Calculated properties

We ran DFT (r2SCAN) on Ca2ZrIr3 (space group P6_3/mmc, No. 194) and found that its g(E_F) is 0.81 per eV per atom.

When Ba3AuBi3 (space group Imm2, No. 44) is calculated with r2SCAN+rVV10, the g(E_F) is 0.13 per eV per atom.

When AlTiN2 (space group P4/mmm, No. 123) is calculated with DFT (r2SCAN), the g(E_F) is 0.25 per eV per atom.

When PuWB3 (space group P2_1/m, No. 11) is calculated with DFT (r2SCAN), the g(E_F) is 0.41 per eV per atom.

When Y2Cr4Al3C3 (space group C2/c, No. 15) is calculated with DFT (r2SCAN), the g(E_F) is 0.40 per eV per atom.

We ran r2SCAN+U on K5U2Cl12 (space group C2/m) and found that its g(E_F) is 0.58 per eV per atom.

We ran DFT (r2SCAN) on Zr4Co7Ge6 (space group Im-3m) and found that its g(E_F) is 0.40 per eV per atom.

We ran r2SCAN+rVV10 on La8P3Te4Se (space group R-3m, No. 166) and found that its g(E_F) is 0.39 per eV per atom.